Simulation summary

At the a collision-limit estimate on PBE0-D3(BJ) level, the gas-phase reaction GeCl3(NEtMe) → GeCl3 + NEtMe (remark: not checked against measurements) shows a log10 of an upper bound on the high-pressure rate constant in s⁻¹ at 200 °C of -11.3, a log10 of an upper bound on the high-pressure rate constant in s⁻¹ at 300 °C of -5.9 and a log10 of an upper bound on the high-pressure rate constant in s⁻¹ at 400 °C of -2.1.

According to a collision-limit estimate on CCSD(T)//PBE0-D3(BJ), the gas-phase reaction Mg(mmp)2 → Mg(mmp) + mmp (mmp: 1-methoxy-2-methyl-2-propoxo) (remark: not checked against measurements) has a log10 of an upper bound on the high-pressure rate constant in s⁻¹ at 200 °C of -34.1, a log10 of an upper bound on the high-pressure rate constant in s⁻¹ at 300 °C of -24.4 and a log10 of an upper bound on the high-pressure rate constant in s⁻¹ at 400 °C of -17.6.

At the a collision-limit estimate on PBE0-D3(BJ) level, the gas-phase reaction Sn(allyl)Cl3 → SnCl3 + allyl (remark: not checked against measurements) shows a log10 of an upper bound on the high-pressure rate constant in s⁻¹ at 200 °C of -4.0, a log10 of an upper bound on the high-pressure rate constant in s⁻¹ at 300 °C of -0.1 and a log10 of an upper bound on the high-pressure rate constant in s⁻¹ at 400 °C of 2.7.

At the a collision-limit estimate on r2SCAN-D4//PBE0-D3(BJ) level, the gas-phase reaction Al(NMe2)(OiPr)2 → Al(NMe2)(OiPr) + OiPr (remark: not checked against measurements) shows a log10 of an upper bound on the high-pressure rate constant in s⁻¹ at 200 °C of -30.0, a log10 of an upper bound on the high-pressure rate constant in s⁻¹ at 300 °C of -21.2 and a log10 of an upper bound on the high-pressure rate constant in s⁻¹ at 400 °C of -15.0.

At the a collision-limit estimate on ωB97M-V//PBE0-D3(BJ) level, the gas-phase reaction Ba(OEt)2 → Ba(OEt) + OEt (remark: not checked against measurements) shows a log10 of an upper bound on the high-pressure rate constant in s⁻¹ at 200 °C of -24.4, a log10 of an upper bound on the high-pressure rate constant in s⁻¹ at 300 °C of -16.8 and a log10 of an upper bound on the high-pressure rate constant in s⁻¹ at 400 °C of -11.5.

According to a collision-limit estimate on r2SCAN-D4//PBE0-D3(BJ), the gas-phase reaction SeCl(NEt2) → SeCl + NEt2 (remark: not checked against measurements) has a log10 of an upper bound on the high-pressure rate constant in s⁻¹ at 200 °C of -4.7, a log10 of an upper bound on the high-pressure rate constant in s⁻¹ at 300 °C of -0.6 and a log10 of an upper bound on the high-pressure rate constant in s⁻¹ at 400 °C of 2.3.

According to a collision-limit estimate on PBE0-D3(BJ), the gas-phase reaction [ZnH(vinyl)]2 → 2 ZnH(vinyl) (remark: not checked against measurements; at the collision or kT/h limit) has a log10 of an upper bound on the high-pressure rate constant in s⁻¹ at 200 °C of 13.0.

According to a collision-limit estimate on CCSD(T)//PBE0-D3(BJ), the gas-phase reaction FeBr2 → FeBr + Br (remark: not checked against measurements; a ground state's spin is unsure; a large T1 diagnostic) has a log10 of an upper bound on the high-pressure rate constant in s⁻¹ at 200 °C of -31.3, a log10 of an upper bound on the high-pressure rate constant in s⁻¹ at 300 °C of -22.9 and a log10 of an upper bound on the high-pressure rate constant in s⁻¹ at 400 °C of -17.1.

According to a collision-limit estimate on ωB97M(2)//PBE0-D3(BJ), the gas-phase reaction Ru(OAc)2 → Ru(OAc) + OAc (remark: not checked against measurements) has a log10 of an upper bound on the high-pressure rate constant in s⁻¹ at 200 °C of -31.0, a log10 of an upper bound on the high-pressure rate constant in s⁻¹ at 300 °C of -22.0 and a log10 of an upper bound on the high-pressure rate constant in s⁻¹ at 400 °C of -15.7.

At the a collision-limit estimate on r2SCAN-D4//PBE0-D3(BJ) level, the gas-phase reaction W(vinyl)F5 → WF5 + vinyl (remark: not checked against measurements) shows a log10 of an upper bound on the high-pressure rate constant in s⁻¹ at 200 °C of -7.6, a log10 of an upper bound on the high-pressure rate constant in s⁻¹ at 300 °C of -2.8 and a log10 of an upper bound on the high-pressure rate constant in s⁻¹ at 400 °C of 0.5.

At the a collision-limit estimate on r2SCAN-D4//PBE0-D3(BJ) level, the gas-phase reaction SH2 → SH + H (remark: not checked against measurements) shows a log10 of an upper bound on the high-pressure rate constant in s⁻¹ at 200 °C of -25.0, a log10 of an upper bound on the high-pressure rate constant in s⁻¹ at 300 °C of -17.8 and a log10 of an upper bound on the high-pressure rate constant in s⁻¹ at 400 °C of -12.7.

According to a collision-limit estimate on ωB97M-V//PBE0-D3(BJ), the gas-phase reaction AlMe2Cl(NH3) → AlMe2Cl + NH3 (remark: not checked against measurements) has a log10 of an upper bound on the high-pressure rate constant in s⁻¹ at 200 °C of 5.1, a log10 of an upper bound on the high-pressure rate constant in s⁻¹ at 300 °C of 7.2 and a log10 of an upper bound on the high-pressure rate constant in s⁻¹ at 400 °C of 8.6.

According to a collision-limit estimate on ωB97M-V//PBE0-D3(BJ), the gas-phase reaction Si(OMe)3(OiPr) → Si(OMe)2(OiPr) + OMe (remark: not checked against measurements) has a log10 of an upper bound on the high-pressure rate constant in s⁻¹ at 200 °C of -37.9, a log10 of an upper bound on the high-pressure rate constant in s⁻¹ at 300 °C of -27.8 and a log10 of an upper bound on the high-pressure rate constant in s⁻¹ at 400 °C of -20.8.

At the a collision-limit estimate on PBE0-D3(BJ) level, the gas-phase reaction Se(iBu)Cl → SeCl + iBu (remark: not checked against measurements) shows a log10 of an upper bound on the high-pressure rate constant in s⁻¹ at 200 °C of -9.4, a log10 of an upper bound on the high-pressure rate constant in s⁻¹ at 300 °C of -4.4 and a log10 of an upper bound on the high-pressure rate constant in s⁻¹ at 400 °C of -0.9.

According to a collision-limit estimate on ωB97M(2)//PBE0-D3(BJ), the gas-phase reaction Cu(iPr-amd)2 → Cu(iPr-amd) + iPr-amd (iPr-amd: N,N'-diisopropylacetamidinato) (remark: not checked against measurements) has a log10 of an upper bound on the high-pressure rate constant in s⁻¹ at 200 °C of -6.6, a log10 of an upper bound on the high-pressure rate constant in s⁻¹ at 300 °C of -1.7 and a log10 of an upper bound on the high-pressure rate constant in s⁻¹ at 400 °C of 1.7.

At the a collision-limit estimate on PBE0-D3(BJ) level, the gas-phase reaction Ti(NMe2)3(OCH2CF3) → Ti(NMe2)3 + OCH2CF3 (remark: not checked against measurements) shows a log10 of an upper bound on the high-pressure rate constant in s⁻¹ at 200 °C of -28.2, a log10 of an upper bound on the high-pressure rate constant in s⁻¹ at 300 °C of -19.7 and a log10 of an upper bound on the high-pressure rate constant in s⁻¹ at 400 °C of -13.8.

According to a collision-limit estimate on ωB97M-V//PBE0-D3(BJ), the gas-phase reaction TiF4(py) → TiF4 + pyridine (py: pyridine) (remark: not checked against measurements) has a log10 of an upper bound on the high-pressure rate constant in s⁻¹ at 200 °C of 8.6, a log10 of an upper bound on the high-pressure rate constant in s⁻¹ at 300 °C of 10.1 and a log10 of an upper bound on the high-pressure rate constant in s⁻¹ at 400 °C of 11.2.

According to a collision-limit estimate on ωB97M-V//PBE0-D3(BJ), the gas-phase reaction Pb(OMe)2 → Pb(OMe) + OMe (remark: not checked against measurements) has a log10 of an upper bound on the high-pressure rate constant in s⁻¹ at 200 °C of -10.8, a log10 of an upper bound on the high-pressure rate constant in s⁻¹ at 300 °C of -5.7 and a log10 of an upper bound on the high-pressure rate constant in s⁻¹ at 400 °C of -2.2.

At the a collision-limit estimate on r2SCAN-D4//PBE0-D3(BJ) level, the gas-phase reaction BMe2(dmp) → BMe2 + dmp (dmp: 3-dimethylaminopropyl) (remark: not checked against measurements) shows a log10 of an upper bound on the high-pressure rate constant in s⁻¹ at 200 °C of -26.0, a log10 of an upper bound on the high-pressure rate constant in s⁻¹ at 300 °C of -17.5 and a log10 of an upper bound on the high-pressure rate constant in s⁻¹ at 400 °C of -11.5.

According to a collision-limit estimate on ωB97M(2)//PBE0-D3(BJ), the gas-phase reaction PMe2(NH2) → PMe2 + NH2 (remark: not checked against measurements) has a log10 of an upper bound on the high-pressure rate constant in s⁻¹ at 200 °C of -19.9, a log10 of an upper bound on the high-pressure rate constant in s⁻¹ at 300 °C of -13.2 and a log10 of an upper bound on the high-pressure rate constant in s⁻¹ at 400 °C of -8.6.

According to a collision-limit estimate on PBE0-D3(BJ), the gas-phase reaction InMe2F → InMe2 + F (remark: not checked against measurements) has a log10 of an upper bound on the high-pressure rate constant in s⁻¹ at 200 °C of -37.4, a log10 of an upper bound on the high-pressure rate constant in s⁻¹ at 300 °C of -27.9 and a log10 of an upper bound on the high-pressure rate constant in s⁻¹ at 400 °C of -21.2.

At the a collision-limit estimate on r2SCAN-D4//PBE0-D3(BJ) level, the gas-phase reaction CF3Cl → CF2Cl + F (remark: not checked against measurements) shows a log10 of an upper bound on the high-pressure rate constant in s⁻¹ at 200 °C of -36.4, a log10 of an upper bound on the high-pressure rate constant in s⁻¹ at 300 °C of -26.8 and a log10 of an upper bound on the high-pressure rate constant in s⁻¹ at 400 °C of -20.1.

At the a collision-limit estimate on PBE0-D3(BJ) level, the gas-phase reaction [Mg(OMe)2]2 → 2 Mg(OMe)2 (remark: not checked against measurements) shows a log10 of an upper bound on the high-pressure rate constant in s⁻¹ at 200 °C of -14.3, a log10 of an upper bound on the high-pressure rate constant in s⁻¹ at 300 °C of -9.0 and a log10 of an upper bound on the high-pressure rate constant in s⁻¹ at 400 °C of -5.2.

At the a collision-limit estimate on r2SCAN-D4//PBE0-D3(BJ) level, the gas-phase reaction Si(NMe2)3(Me-amd) → Si(NMe2)2(Me-amd) + NMe2 (Me-amd: N,N'-dimethylacetamidinato) (remark: not checked against measurements) shows a log10 of an upper bound on the high-pressure rate constant in s⁻¹ at 200 °C of -15.3, a log10 of an upper bound on the high-pressure rate constant in s⁻¹ at 300 °C of -9.1 and a log10 of an upper bound on the high-pressure rate constant in s⁻¹ at 400 °C of -4.7.

According to a collision-limit estimate on PBE0-D3(BJ), the gas-phase reaction AgCl(thf) → AgCl + THF (thf: tetrahydrofuran) (remark: not checked against measurements) has a log10 of an upper bound on the high-pressure rate constant in s⁻¹ at 200 °C of 7.2, a log10 of an upper bound on the high-pressure rate constant in s⁻¹ at 300 °C of 9.0 and a log10 of an upper bound on the high-pressure rate constant in s⁻¹ at 400 °C of 10.2.

According to a collision-limit estimate on PBE0-D3(BJ), the gas-phase reaction Mo(CF3)F5 → MoF5 + CF3 (remark: not checked against measurements) has a log10 of an upper bound on the high-pressure rate constant in s⁻¹ at 200 °C of 11.5 and a log10 of an upper bound on the high-pressure rate constant in s⁻¹ at 300 °C of 13.0.

According to a collision-limit estimate on ωB97M(2)//PBE0-D3(BJ), the gas-phase reaction TaFCl4 → TaFCl3 + Cl (remark: not checked against measurements) has a log10 of an upper bound on the high-pressure rate constant in s⁻¹ at 200 °C of -23.4, a log10 of an upper bound on the high-pressure rate constant in s⁻¹ at 300 °C of -16.2 and a log10 of an upper bound on the high-pressure rate constant in s⁻¹ at 400 °C of -11.2.

According to a collision-limit estimate on ωB97M(2)//PBE0-D3(BJ), the gas-phase reaction BH2(nPr) → BH2 + nPr (remark: not checked against measurements) has a log10 of an upper bound on the high-pressure rate constant in s⁻¹ at 200 °C of -29.1, a log10 of an upper bound on the high-pressure rate constant in s⁻¹ at 300 °C of -20.7 and a log10 of an upper bound on the high-pressure rate constant in s⁻¹ at 400 °C of -14.9.

At the a collision-limit estimate on ωB97M(2)//PBE0-D3(BJ) level, the gas-phase reaction InMe3(NCMe) → InMe3 + MeCN (NCMe: acetonitrile) (remark: not checked against measurements) shows a log10 of an upper bound on the high-pressure rate constant in s⁻¹ at 200 °C of 12.0 and a log10 of an upper bound on the high-pressure rate constant in s⁻¹ at 300 °C of 12.9.

According to a collision-limit estimate on CCSD(T)//PBE0-D3(BJ), the gas-phase reaction Ag(hfac)(NH3) → Ag(hfac) + NH3 (hfac: hexafluoroacetylacetonato) (remark: not checked against measurements) has a log10 of an upper bound on the high-pressure rate constant in s⁻¹ at 200 °C of 4.9, a log10 of an upper bound on the high-pressure rate constant in s⁻¹ at 300 °C of 7.0 and a log10 of an upper bound on the high-pressure rate constant in s⁻¹ at 400 °C of 8.5.

At the a collision-limit estimate on CCSD(T)//PBE0-D3(BJ) level, the gas-phase reaction V(NtBu)(NMe2)3 → V(NtBu)(NMe2)2 + NMe2 (remark: not checked against measurements) shows a log10 of an upper bound on the high-pressure rate constant in s⁻¹ at 200 °C of -13.4, a log10 of an upper bound on the high-pressure rate constant in s⁻¹ at 300 °C of -7.5 and a log10 of an upper bound on the high-pressure rate constant in s⁻¹ at 400 °C of -3.4.

According to a collision-limit estimate on ωB97M(2)//PBE0-D3(BJ), the gas-phase reaction [AlH2(SH)]2 → 2 AlH2(SH) (remark: not checked against measurements) has a log10 of an upper bound on the high-pressure rate constant in s⁻¹ at 200 °C of 2.2, a log10 of an upper bound on the high-pressure rate constant in s⁻¹ at 300 °C of 5.1 and a log10 of an upper bound on the high-pressure rate constant in s⁻¹ at 400 °C of 7.1.